First-principles data

Compound & Symmetry & Functional & E_f [eV per atom] & expt. \\
\hline
cubic BaCl2 & Fm-3m & r2SCAN & -2.94 & BaCl2 (Pnma): formation enthalpy -855 kJ/mol (298 K) \\